## hydrogenated a-SiCN containing 39 atom % H (Si36N22C28H54 supercell), reaction Si-CH3 + HF → Si-F + CH4 of one molecule with one Si-CH3 bond, pre-reaction complex at one 1.87 Å Si–C bond chosen for a low-energy transition state, attacked Si bonded to 2 N and 2 C, leaving C bonded to 3 H and 1 Si at 110°, 111° and 113° to that bond
r2SCAN+rVV10 results
remark: the glass is a bond-switching model
distance between the attacked Si and the leaving C: 1.86 Å
Si···F separation of the attacked centre and the guest molecule's F: 4.05 Å
separation of the migrating hydrogen from the molecule-derived fluorine: 1.00 Å
d(C_leaving–H_transferred): 4.14 Å